Simulation summary

- F migration at W(100) (toward the bulk), 1.2 × 10¹⁴ F atoms/cm², migration from the most favorable site no deeper than 2.15 Å to the most favorable one 2.15–4.3 Å deep: rev-vdW-DF2 (remark: not checked against measurements) overall barrier (without zero-point energy) 0.87 eV, zero-point correction to the barrier 0.03 eV, rate prefactor (300 °C) 9.7e+11 s⁻¹
- amorphous GeS2, reaction S-S + CH3OH → S-OCH3 + H-S of one molecule with one S-S bond, at one 2.06 Å bond picked for a low product, with the attacked S bonded to 1 S and 1 Ge, and the leaving S to 1 S and 1 Ge at an angle of 95° to the bond: transition-state theory on r²SCAN+rVV10 (remark: not checked against measurements; a learned potential made the glass; the highest of 2 saddles; no tunnelling or back reaction) log10 of the prefactor in s⁻¹ (including the zero-point term, 900 °C) 13.1
- aqueous [Zr(H3SiO4)(OH)2(H2O)3]⁺, distorted octahedral, singlet, ligand bound by 1 O, protonated at O ×3; ligand, in any protonation state: silicate: ωB97M-V/SMD//B3LYP-D4 with no outer waters HOMO energy -11.085 eV, LUMO energy (may be a diffuse state) 0.376 eV, continuum solvation energy -431.8 kJ/mol, dipole moment (about the center of mass) 19.29 D
- adsorbed Au monomer on Ti(0001) stretched biaxially by 3%: transition-state theory on r²SCAN+rVV10 with PBEsol's prefactor (remark: not checked against measurements; only a scale, as the barrier is under 3 kT) rate per path of hopping in the easiest direction (250 °C) 9.7e+10 s⁻¹, rate per path of hopping in the easiest direction (400 °C) 1.8e+11 s⁻¹